r²SCAN predicts that an interstitial Ni solute atom in hydrogen-containing amorphous silicon nitride (SiN:H, 20% H) (charge state 0, averaged over the lowest-energy site in each cell) (remark: not checked against measurements; the glass is a bond-switching model; the glass settled further in some cells) has an E_sol (ref. bulk Ni) of 1.24 eV and a solution energy relative to an isolated Ni atom of -3.36 eV. r²SCAN predicts that interstitial Ta in ZrN in Fm-3m (remark: not checked against measurements) has a dissolution energy of Ta, referenced to bulk Ta of 10.74 eV.